CdAg2SiS2Se2 (#1) by HSE12s -> computed energy gap 1.8 eV
NbZrHfN2 (#160), B atom occupying a N lattice site (B(N)) (next to 3 Hf and 3 Zr), 25% B by DFT-LDA -> DOS near E_F (about ±0.4 eV) 0.495 states/eV per atom
SnIr2Sc3 (#123), (101) slab, 9.0 Å film by r²SCAN -> DOS near E_F (about ±0.2 eV) 0.506 states/eV per atom
Ag3LiI4 (#121), neutral I interstitial (I(i)), 32-atom cell, from the pure elements by optB88-vdW (remark: doubtful: it includes the strain energy of another functional's geometry) -> defect formation energy 0.8 eV
Na4Ag2SbBi (Amm2) by SevenNet-l3i5 (machine-learned potential) -> volume 28 Å^3/atom
ZnAuPdSc (#216) by GGA-PBEsol -> lowest optical-branch frequency at the BZ center (negative for an imaginary mode) 86.82 cm^-1
chalcopyrite AgInS2 (I-42d) by r²SCAN -> elastic stiffness constant C44 21.04 GPa, Hill-averaged Poisson ratio 0.384, longitudinal sound speed in the polycrystalline material 4.045 km s⁻¹, isotropic aggregate V_S 1.758 km s⁻¹, Debye temperature from elastic constants 203.3 K; vs experimental value: Debye temperature = 201 K (chalcopyrite)
SrCo2Ga3 (Cmcm), Ni substituting for Co, 1 in 8 by r²SCAN -> DOS near E_F (about ±0.4 eV) 0.646 states/eV per atom
MnZnY2O6 (#12), neutral O interstitial (O(i)), 40-atom cell by GGA-PBEsol -> computed ε(lowest unoccupied) − ε(highest occupied) 0.159 eV
ZnRh5Mg4 (#123) by GGA-PBEsol -> DOS near E_F (about ±0.4 eV) 0.815 states/eV per atom
Cu2La2P3 (#2), Sb atom occupying a P lattice site (Sb(P)) (8-fold site), 1 in 12 by r²SCAN -> DOS near E_F (about ±0.4 eV) 0.117 states/eV per atom
Al2CuTi (#123) by PBEsol+DMFT -> largest lasting magnetic moment of any d shell in the paramagnetic regime 0.230 Bohr magnetons, max. instantaneous d moment 1.639 Bohr magnetons, QP mass enhancement 1.170
Cu2ZnSiS4 (Pmn21), Ge substituting for Si, 1 in 4 by WC (remark: doubtful: it includes the strain energy of another functional's geometry) -> ΔE_sub 1.0 eV
Nb4Hf2CN5 (#156) by HSEsol -> DOS near E_F (about ±0.4 eV) 0.241 states/eV per atom
In2Ti5Sb (#139) by WC -> DOS near E_F (about ±0.2 eV) 0.925 states/eV per atom
potassium tribromide (#166), (10-10) slab, 10.7 Å film by r²SCAN -> electron affinity (EA) 4.3 eV
Pt4SnS3Se7 (#156), As atom occupying a S lattice site (As(S)) (site 2 of 3), 1 in 12 by BEEF-vdW -> computed ε(lowest unoccupied) − ε(highest occupied) 0.000 eV
Ba2PbB6O12 (R-3), neutral Pb-on-Ba antisite, 42-atom cell by r²SCAN -> computed maximum gap around the Fermi energy 4.066 eV, computed ε(lowest unoccupied) − ε(highest occupied) 4.066 eV
Rh3MgB (#5), Cd atom occupying a Mg lattice site (Cd(Mg)), 1 in 6 by r2SCAN+SOC -> DOS near E_F (about ±0.4 eV) 0.639 states/eV per atom
In2TeSe (#166), neutral Te on the In site (Te(In)), 28-atom cell, from the pure elements by GGA-PBEsol -> defect formation energy 0.9 eV
Mo2WNbSi8 (#139), neutral Si vacancy (V(Si)) (next to 1 Mo, 2 Nb, 5 Si and 2 W), 24-atom cell, from the pure elements by SCAN (remark: doubtful: it includes the strain energy of another functional's geometry) -> defect formation energy 3.1 eV
W3NbS3Se5 (#6), N atom occupying a S lattice site (N(S)) (site 2 of 3), 1 in 6 by r2SCAN+rVV10 -> ΔE_sub 1.8 eV
Sn2MgSb2 (#36), (100) slab, 9.5 Å film by GGA-PBEsol -> DOS near E_F (about ±0.2 eV) 0.373 states/eV per atom
Pd2Te3 (#164), (10-10) slab, 7.1 Å film by r²SCAN -> mean nearest-neighbour (NN) spacing 2.680 Å, separation of the film's two opposite outermost atomic planes 5.787 Å, shortest interatomic distance d_min 2.652 Å
CaRhSi (P4/nmm), In substituting for Si, 1 in 8 by HSE -> ΔE_sub 0.9 eV
Sc6Ga2O (Fm-3m), neutral Sc-on-Ga antisite, 36-atom cell, from the pure elements by r2SCAN+SOC -> defect formation energy 2.3 eV
Sn2LiNaBr6 (#146), neutral Br vacancy (V(Br)) (site 2 of 2), 30-atom cell, from the pure elements by HSE (remark: doubtful: it includes the strain energy of another functional's geometry) -> defect formation energy 2.7 eV
Zn3Pt4Sc2 (#12) by r²SCAN -> reflectance R at λ = 589 nm 55.56 %, index of refraction at 589 nm 3.035, k (589 nm) 3.322, index of refraction at 193 nm 1.569, k (193 nm) 2.154
Ag3SiTe4 (#121), Br atom occupying a Te lattice site (Br(Te)), 1 in 16 by HSE03 -> DOS near E_F (about ±0.4 eV) 0.438 states/eV per atom
InAgSeTe (#160), Br atom occupying a Te lattice site (Br(Te)), 1 in 7 by GGA-PBEsol -> ΔE_sub -0.6 eV
infinite-layer SrCuO2 (P4/mmm) by r2SCAN+rVV10 -> DOS near E_F (about ±0.4 eV) 0.178 states/eV per atom
L12 trinickel silicide, Pd atom occupying a Si lattice site (Pd(Si)), 1 in 8 by HSE -> DOS near E_F (about ±0.4 eV) 0.283 states/eV per atom, spin polarization near E_F 10.75 %, M_tot per cell 6.166 Bohr magnetons, maximum spin magnetic moment on a single atom 0.399 Bohr magnetons